We ran ωB97M-V/SMD//B3LYP-D4 on the H2O2-induced oxidation in water of the Ge–Si linkage in a Ge(SiH3)2(OH)–SiH3 cluster representing SiGe (with 3 extra water molecules treated explicitly, 1 mol L⁻¹ etchant, oxidation via a multistep mechanism) (remark: this method missed its lab check) and found that its electronic energy of the reactant complex relative to the separated reactants is -36.0 kJ/mol, its electronic energy of the first transition state relative to the separated reactants (Si-O forms and 2 H transfers) is 25.1 kJ/mol, its electronic energy of the first intermediate relative to the separated reactants (with the bond whole) is -11.0 kJ/mol, its electronic energy of the second transition state relative to the separated reactants (Ge-Si breaks) is 21.4 kJ/mol, its electronic energy of the second intermediate relative to the separated reactants (with the bond broken and nothing in its place) is -14.5 kJ/mol and its electronic energy of the third transition state relative to the separated reactants (Ge-O forms, O-O breaks and 2 H transfers) is 49.5 kJ/mol.
When the breaking of the Si-O bond in a cluster model of SiO2, Si(OH)2F-OSi(OH)3, on reaction with HF2⁻ in the aqueous phase (3 added explicit waters, c(etchant) = 1 mol/L, along the associative path) is calculated with ωB97M-V/SMD//B3LYP-D4 (remark: this method missed its lab check), the electronic energy of the reactant complex relative to the separated reactants is -87.2 kJ/mol, the electronic energy of the first transition state relative to the separated reactants (Si-F forms and H transfer) is -59.3 kJ/mol, the electronic energy of the first intermediate relative to the separated reactants (adduct) is -85.9 kJ/mol, the electronic energy of the second transition state relative to the separated reactants (H transfer) is -63.5 kJ/mol, the electronic energy of the second intermediate relative to the separated reactants (adduct) is -61.7 kJ/mol and the electronic energy of the third transition state relative to the separated reactants (Si-O breaks) is -54.0 kJ/mol.
We ran ωB97M-V/SMD//B3LYP-D4 on the reaction of H3O⁺(aq) with the low-k SiOCH model cluster Si(CH3)2(OH)-OSi(OH)3 that hydrolyzes the Si–O bond (3 added explicit waters, c(etchant) = 1 mol/L, along the associative path) (remark: this method missed its lab check; probably too high, as the hydronium must stay beside the bond) and found that its electronic energy of the reactant complex relative to the separated reactants is -53.4 kJ/mol, its electronic energy of the first transition state relative to the separated reactants (Si-O forms and H transfer) is 24.7 kJ/mol, its electronic energy of the intermediate relative to the separated reactants (adduct) is 17.9 kJ/mol, its electronic energy of the second transition state relative to the separated reactants (Si-O breaks) is 21.9 kJ/mol and its electronic energy of the product complex relative to the separated reactants is -30.8 kJ/mol.
We ran ωB97M-V/SMD//B3LYP-D4 on the Si-N cleavage reaction in silicon nitride wet etching by aqueous HF2⁻ (model cluster Si(NH2)3-N(SiH3)2) (3 added explicit waters, c(etchant) = 1 mol/L, along the associative path) (remark: this method missed its lab check) and found that its electronic energy of the reactant complex relative to the separated reactants is -43.5 kJ/mol, its electronic energy of the first transition state relative to the separated reactants (Si-F forms) is -43.9 kJ/mol, its electronic energy of the intermediate relative to the separated reactants (adduct) is -89.2 kJ/mol, its electronic energy of the second transition state relative to the separated reactants (Si-N breaks and H transfer) is 9.5 kJ/mol and its electronic energy of the product complex relative to the separated reactants is -99.4 kJ/mol.